Calculated properties

A surface O atom (bonded to H and Si, and to Hf of the adsorbate; level with the adsorbate-free surface's top heavy atom) beside the adsorbed product of the step O-H* + HfCp(NMe2)3 → O-Hf(NMe2)3* + CpH on SiO2(101) (α-cristobalite, single SiOH: 4.9 nm⁻²) (surface coverage 0.61 nm⁻²) was studied in HSE06 ΔSCF on r2SCAN+rVV10 geometries (remark: its lab check passed, but had no case like this; the product may have lower forms), where its O 1s XPS peak position on a binding-energy scale zeroed at the adsorbate-free surface's vacuum level and calibrated with one measured line equals 538.97 eV and its ΔBE(O 1s) vs. the substrate peak equals 1.01 eV.